| formula | symmetry | case | functional | remark | result |
|---|---|---|---|---|---|
| Cu2Bi2O2SSe | P4mm, No. 99 | [001] axis strained uniaxially by +2.4% | r2SCAN+D3(BJ) | doubtful | lowest optical phonon at the zone centre (negative if imaginary) 47.05 cm⁻¹ |
| MgZnGeSe4 | I-4 | - | DSH | - | calculated band gap 3.44 eV |
| HfNbMo6 | P4/mmm | - | PET-OMat-S (machine-learned potential) | - | lowest optical phonon at the zone centre (negative if imaginary) 120.4 cm⁻¹ |
| Fe-Mn compound FeMn4 | I4/m, No. 87 | fixed FeNi4 cell | PBEsol+SOC | - | net magnetic moment 0.00 μB/atom |